We ran TPSS on GeSi5 (I-4m2) and found that its calculated direct band gap is 0.662 eV.